DFT results

formula; space group; theory; R at 589 nm [%]; extinction coefficient at 589 nm; index of refraction n for 193 nm light
BiAlH6; Fm-3m; DFT (PBEsol); 45.38; 2.458; 0.817